Computed values

At the r2SCAN molecular dynamics level, the recoil ejection of TiO from the surface of initially clean TiN(100) with 8.4 O atoms added per nm² (E_kick = 13.85 eV away from the surface along its normal, on TiO as a whole incl. bridging ligands, single run, 5 Ti-N and 1 O-Ti anchoring bonds, Ti 1.80 Å below the topmost atom, 0.71 nm² cell, 0 K) shows a rise of the TiO (at 8.37 fs) of 0.53 Å, a rise of the TiO (at 17.6 fs) of 1.05 Å, a rise of the TiO (at 28.06 fs) of 1.56 Å, a rise of the TiO (at 39.82 fs) of 2.05 Å, a rise of the TiO (at 52.42 fs) of 2.51 Å and a rise of the TiO (at 67.57 fs) of 3.02 Å.